{"compound": "Ba4AsSe2I", "space_group": "#10", "method": "PET-OMat-S+D3(BJ) (machine-learned potential)", "atomic volume [Å³/atom]": 38.1}